Simulation summary

ZnIn₂S₄, two-dimensional (2D) nanosheet by DFT-LDA (remark: doubtful) → work function 6.68 eV